Q: What does DFT (r2SCAN) give for Mn2P3 (#12)?
A: The shortest P–P distance is 2.22 Å and the shortest Mn–P distance is 2.24 Å.

Task: estimate the DFT (r2SCAN) result for CaVMnP2 (#119).
Answer: magnitude of e²qQ/h at the V site 2.04 MHz, highest NQR transition frequency for V 0.438 MHz, main component Vzz of the EFG tensor at Mn 4.67 ×10²¹ V/m², asymmetry parameter of the electric field gradient at Mn 0.00, magnitude of e²qQ/h at the Mn site 37.2 MHz and highest NQR transition frequency for Mn 11.2 MHz

Q: What does r2SCAN+rVV10 give for C2Br2F4 (#14)?
A: The computed bandgap is 4.70 eV.

Task: estimate the DFT (r2SCAN) result for Mn2Ni9Ga (#123).
Answer: shortest Ni–Ga distance 2.49 Å, shortest Ni–Ni distance 2.49 Å and shortest Mn–Ni distance 2.51 Å

Q: What does DFT (r2SCAN) give for Pr4N2Se3 (#15)?
A: The mh* along b is 0.89 m_e, the hole effective mass mh* at 14° to the [10−1] axis is 1.1 m_e and the hole effective mass mh* at 23° to the [101] axis is 2.3 m_e.

Q: What does DFT (r2SCAN) give for Ba2ZnIn4Ga3 (#115)?
A: The bulk resistivity times mean free path along the axis where the product is largest is 47.2 ×10⁻¹⁶ Ω m².

Q: What does r2SCAN+U give for Co2FeGeO6 (R3)?
A: The computed bandgap is 2.17 eV.

Task: estimate the r2SCAN+U+rVV10 shifted to the HSE06 gap result for Rb2NaMoCl6 (#225).
Answer: direct-transition absorption onset at α = 10 × 10⁴ cm⁻¹ 4.62 eV, direct contribution to the absorption coefficient at 589 nm 0.00 per μm and ideal solar cell efficiency η (thickness L = 0.5 μm, direct absorption) 0.0 %